Simulation summary

transition-state theory on r2SCAN+rVV10 predicts that the reaction O-H* + SiMe2(C2H4CF3)(NMe2) → O-SiMe2(C2H4CF3)* + HNMe2 (SiMe2(C2H4CF3)(NMe2) = (dimethylamino)dimethyl(3,3,3-trifluoropropyl)silane) on methyl-functionalized amorphous SiO<sub>2</sub> (model of SiOCH) with 2.8 Si-CH<sub>3</sub>/nm² and 1.4 OH/nm² (1.45 nm² cell, gas at 10 Pa) (remark: not checked against measurements; one patch of a glass that a learned potential made; the slab may have a lower form) has an Arrhenius activation energy for desorption of the gaseous product at 250 °C of 0.24 eV, a log10(ν<sub>des</sub> / s⁻¹) of the gaseous product at 250 °C of 15.3 and a log10(k<sub>des</sub>/s⁻¹) of the gaseous product at 250 °C of 13.0.